Computed values

Formula; Case; Method; Electron affinity χ [eV]
PbBi2Se4; atomically thin sheet, +3% in-plane uniaxial strain perpendicular to the shortest lattice vector; r²SCAN; 5.16